Computed values

Task: estimate the r2SCAN+rVV10 result for a surface O atom (bonded to H and Si, and to Hf of the adsorbate; level with the adsorbate-free surface's top heavy atom) beside the adsorbed product of the step O-HfCl3* + MeOH → O-HfCl2(OMe)* + HCl (earlier: HfCl4 binds at O-H and loses Cl as HCl) on (101) surface of α-cristobalite SiO$_{2}$ with a single-silanol density of 4.9 nm⁻² (adsorption density 0.61 nm⁻²) (remark: the product may have lower forms).
Answer: O–H bond length 0.97 Å, O–Si bond length 1.67 Å and length of the O-Hf bond to the adsorbed species 2.38 Å